Calculations on Ta5AlSi2 in I4/mcm with MS-PBEl yield a density of states N(E) averaged over approximately E_F ± 0.4 eV of 0.283 states/eV per atom.
Calculations on the (11-20) surface plane of scandium monosulphide (ScS) in P6₃/mmc, #194 (5.4 Å film) with PET-MAD-S 1.6 (machine-learned potential) yield a surface energy σ of 1.3 J m-2.